Calculated properties

With DFT (r2SCAN), we obtain for a Ga atom (bonded to 4 O; 3.08 Å from the defect) at interstitial H (charge -1; as H on metal; nearest metals Zn at 1.7 Å, Ga at 1.8 Å, Zn at 2.2 Å, Ga at 2.9 Å and Ga at 3.1 Å) in low-density amorphous InGaZnO4 (5.53 g/cm³) (remark: such values missed their lab check; a learned potential made the glass; usually not the lowest form at this charge) a quadrupole coupling C_Q of ⁷¹Ga of 18.3 MHz and a field-gradient asymmetry η of 0.40.

Calculations on the band of the Si-O stretch of O bonded to Hf and Si (mixed with the Hf-O stretch of O bonded to Hf and Si; one mode per cell) at the reacting site after the step Hf-O-H* + ZrCl4 → Hf-O-ZrCl3* + HCl (earlier: HfCl4 binds at O-H and loses Cl as HCl, then H2O replaces the grafted group's Cl with OH, releasing HCl (three times)) on α-cristobalite SiO2(101) with 4.9 single silanols per nm² (1.6 nm² cell) with r²SCAN+rVV10 (remark: such values missed their lab check in r2SCAN+rVV10; the product may have lower forms) yield a harmonic wavenumber of 1030 cm-1 and a harmonic wavenumber with D in place of H of 1033 cm-1.

Calculations on subsurface interstitial H under the stepped Ru(10-15) surface (1.0 H atoms/nm², most stable site up to 2.15 Å deep) with BEEF-vdW on rescaled rev-vdW-DF2 geometries (remark: the same calculation in rev-vdW-DF2 missed its lab check on pure metals) yield an absorption energy (H taken from gaseous ½ H2, negative if exothermic) of 0.50 eV and an energy relative to H on the surface of 0.98 eV.

With DFT (r2SCAN), we obtain for the H interstitial in baddeleyite-type hafnium(IV) oxide (q = -1) a distance from H to Hf (the nearest Hf) of 1.96 Å, a stretching force constant between H and Hf (the nearest Hf) of 3.3 eV/Å², a distance from H to Hf (the 2nd nearest Hf) of 1.98 Å, a stretching force constant between H and Hf (the 2nd nearest Hf) of 2.5 eV/Å², a distance from H to O (the nearest O) of 2.13 Å and a stretching force constant between H and O (the nearest O) of 3.0 eV/Å².